Simulation summary

* MoPt4 (space group I4/m), +1% biaxial strain in the (001) plane, other dimensions held: PET-OMat-S (machine-learned potential) lowest optical phonon at the zone centre (negative if imaginary) 101.8 cm⁻¹
* Al3Ga2TlAs6 (space group P3m1): r2SCAN+SOC volume 23.9 Å³ per atom